Simulation summary

A neutral Ni vacancy defect (v_Ni) in rhombohedral Ni₂Se₃ (R3̄c) (30-atom simulation cell) was studied in HSE12, where its mean density of states in a window of roughly ±0.4 eV centred on EF equals 0.387 states/eV per atom.